First-principles data

rev-vdW-DF2 run on CHOH adsorbed on Mo(110) precovered with 5.3 Br per nm², 1.12 nm² cell (remark: the layer rearranges into a higher form than its reference, and a lower one may exist; an adsorbed state may be short-lived) finished: shortest bond from adsorbate C to surface Mo = 2.19 Å, shortest bond from adsorbate H to surface Mo = 1.85 Å, C-H bond length within the adsorbate = 1.21 Å, C-O bond length within the adsorbate = 1.39 Å, O-H bond length within the adsorbate = 0.98 Å